First-principles data

Task: estimate the r2SCAN result for the NaY2Al7C7 (01-13) surface in P-3m1 (remark: may be polar).
Answer: surface energy 1.7 J/m2

Q: What does r2SCAN give for the TiV2Tc2 (112) surface in I4/mmm?
A: The surface energy is 3.1 J/m2.

Task: estimate the r2SCAN result for the (221) surface of Nb4PtZn2 in Cmmm.
Answer: surface energy 2.2 J/m2

Q: What does r2SCAN+rVV10 give for the Sb4TeSe5 (031) surface in Pmn21?
A: The surface energy is 0.3 J/m2.

Task: estimate the r2SCAN result for the PX-phase PbTiO3 (110) surface.
Answer: surface energy 0.4 J/m2

Q: What does r2SCAN give for the Ti4Re3Pd (113) surface in P4/mmm?
A: The surface energy is 2.9 J/m2.

Q: What does r2SCAN give for the Na2Sr2(O2)3 (100) surface in I213?
A: The surface energy is 0.6 J/m2.

Q: What does r2SCAN+rVV10 give for the (100) surface of Li2BaTiSe4 in I-42m?
A: The surface energy is 0.5 J/m2.

Task: estimate the r2SCAN result for the Sr3NiCu2 (011) surface in Pnma (no spin).
Answer: surface energy 0.7 J/m2

Q: What does PBEsol give for the Nd2NiIn (101) surface in Cmcm (no spin)?
A: The surface energy is 1.0 J/m2.

Q: What does r2SCAN give for the (0001) surface of Pb3Sc4O12 in R3?
A: The surface energy is 0.9 J/m2.

Q: What does r2SCAN give for the AgBi5Ta4O18 (11-1) surface in Cm?
A: The surface energy is 0.9 J/m2.

Q: What does r2SCAN give for the Tl2Mg12Zn12Te13Se13 (1-20) surface in P1?
A: The surface energy is 0.5 J/m2.

Q: What does r2SCAN give for the Be2SiC2 (001) surface in P42/nmc?
A: The surface energy is 1.7 J/m2.

Q: What does r2SCAN+rVV10 give for the Sr3AlN3 (001) surface in Cmce?
A: The surface energy is 0.9 J/m2.

Q: What does r2SCAN+rVV10 give for the TlTaO3 (210) surface in Pm-3m?
A: The surface energy is 0.9 J/m2.

Task: estimate the r2SCAN result for the Mg8AlSi7As16 (101) surface in P-4.
Answer: surface energy 0.8 J/m2

Q: What does r2SCAN give for the TiSi2O6 (210) surface in Pbca?
A: The surface energy is 0.7 J/m2.

Task: estimate the r2SCAN result for the MnGa3Nb11WO36 (100) surface in P1.
Answer: surface energy 0.9 J/m2

Task: estimate the r2SCAN+rVV10 result for the Sn2SiSe4 (110) surface in P212121.
Answer: surface energy 0.3 J/m2

Task: estimate the r2SCAN result for the MgZnSiO4 (100) surface in Pnma.
Answer: surface energy 1.2 J/m2

Task: estimate the r2SCAN result for the (100) surface of Sc2ZrTaOs4 in P4/mmm.
Answer: surface energy 2.8 J/m2

Q: What does r2SCAN give for the Ti2TaC2N (10-11) surface in P63/mmc?
A: The surface energy is 2.9 J/m2.

Q: What does r2SCAN give for the Cu2BeSiTe4 (211) surface in I-42m?
A: The surface energy is 0.4 J/m2.